Calculated properties

Crystal; Symmetry; Method; Reflectance at 589 nm [%]; Refractive index at 589 nm; Extinction coefficient at 589 nm; Refractive index at 193 nm; Extinction coefficient at 193 nm
CoNi2Si3; P4/mmm, tetragonal; MVS; 52.45; 2.599; 2.985; 3.641; 2.166